compound  case  method  remark  E$_{t}$ − E$_{v}$ (+2/0), a-InGa$_{3}$Zn$_{2}$O$_{8}$ [eV]
O vacancy in the vicinity of the a-InGa$_{3}$Zn$_{2}$O$_{8}$/a-Al$_{2}$O$_{3}$ interface  d = 0.3 Å from interface 1 into a-InGa$_{3}$Zn$_{2}$O$_{8}$, first shell 1 Al / 1 Ga / 1 Zn  TASK  one site in one model; the glass itself may hold the carrier; includes a wider rearrangement of the stack; not converged with the cell's size; a lower structure may be missing; the same calculation in HSE06 missed its lab check  1.86